First-principles data

At the r²SCAN + spin-orbit coupling level, C14H16AlNS2 (space group P-1) shows a SOC-induced valence-band spin splitting of 0.00 meV, a spin-splitting parameter α of the valence band of 0.00 eV Å, a spin splitting of the conduction band of 0.00 meV and a linear spin-splitting coefficient of the conduction band of 0.00 eV Å.